With r2SCAN on r2SCAN+rVV10 geometries, we obtain for a free-standing (101) film of 8 cation layers cut from polar orthorhombic (Pca21) Hf0.5Zr0.5O2 (polar axis c, Hf and Zr in alternate planes, with 3 × (O replaced by 2 F) on each face per 37 Å² cell) (remark: not checked against measurements; includes the effect of the field from its faces' net charge; it may have no barrier to the lower form; only metastable) a surface excess energy per unit area, averaged over the top and bottom surfaces and referenced to the crystal and free HF and H2O at 0 K of -1.018 J/m2 and an excess energy over the bulk monoclinic (P21/c) polymorph and free HF and H2O molecules at 0 K of -237.6 meV per cation. With one-shot HSE06 on r2SCAN+rVV10 orbitals and geometries, we obtain for an antipolar Pbca ZrO2 (011) slab in vacuum (3 cation layers) (indexed with a = 10.1 Å, b = 5.3 Å, c = 5.1 Å, no adsorbates) (remark: not checked against measurements; the film left that phase as it relaxed, and what it became depends on the search) a slab energy in excess of the bulk crystal divided by the total area of both surfaces of 1.168 J/m2 and an energy with respect to the bulk monoclinic (P21/c) phase of 949.9 meV per cation.